TPSS gives Ti at the Cr position in CrNaSe2 [R-3m, No. 166] (1-in-7 replacement) a net spin magnetization integrated over the cell of 19 μB and a maximum local spin moment of 3.064 μB. r2SCANh gives a neutral vacancy on the Ga sublattice (site 4 of 4) in ordered GaSb0.25As0.75 [P3m1, No. 156] (32-site supercell) (remark: doubtful) a net spin magnetization integrated over the cell of 0.000 μB and a maximum local spin moment of 0.000 μB. DFT-PBEsol gives Sb at the Zr position (site 1 of 4) in C2SiZr [R3m, No. 160] (25% Sb-doped) (remark: doubtful) a net spin magnetization integrated over the cell of 0.156 μB and a maximum local spin moment of 0.055 μB. PBE+D3 predicts that Te at the Br position in BrK [R-3m, No. 166] (1-in-16 doping, with -2.4% equibiaxial strain parallel to (111)) has a net spin magnetization integrated over the cell of 1 μB and a maximum local spin moment of 0.796 μB. DFT (LDA) predicts that N at the Se position (site 1 of 3) in nevskite (BiSe) (1-in-18 replacement) (remark: doubtful) has a net spin magnetization integrated over the cell of 0.001 μB and a maximum local spin moment of 0.000 μB. DFT-r2SCAN predicts that Bi at the Sn position in ordered Sn0.5Ge0.5O2 [I-4m2, No. 119] (1-in-5 replacement) (remark: doubtful) has a net spin magnetization integrated over the cell of 0.969 μB. DFT-PBEsol predicts that a neutral Cr-on-Cu antisite defect in CrCuS2 [R3m, No. 160] (28-site supercell) has a net spin magnetization integrated over the cell of 23.99 μB and a maximum local spin moment of 3.042 μB. DFT-PBEsol predicts that O at the H position (2-fold site) in H4K2Mg [I4/mmm, No. 139] (biaxial ε_∥ = +3.6% on (001), 5% O) has a net spin magnetization integrated over the cell of 0.999 μB and a maximum local spin moment of 0.121 μB. AM05 predicts that Cu substituting for Ni (next to 8 Ni and 4 Pt) in PtNi3 [Cmmm] (16.7% Cu) (remark: doubtful) has a net spin magnetization integrated over the cell of 3.48 μB. DFT-r2SCAN predicts that Ag substituting for Mg (site 2 of 2) in MgTiGeO5 [Amm2] (1 in 6) has a net spin magnetization integrated over the cell of 1 μB and a maximum local spin moment of 0.454 μB. r2SCAN+rVV10 predicts that a neutral vacancy on the W sublattice in h-O3W [P6/mmm, No. 191] (24-site supercell) (remark: doubtful: the moment doesn't fit the electron count, so bands are partly filled on this k-mesh) has a net spin magnetization integrated over the cell of 2.806 μB and a maximum local spin moment of 0.390 μB. LDA+U predicts that Cr substituting for Ni in H2NiO2 [P-3m1] (1 in 9) (remark: doubtful: the moment doesn't fit the electron count, so bands are partly filled on this k-mesh) has a net spin magnetization integrated over the cell of 18.9 μB and a maximum local spin moment of 3.170 μB.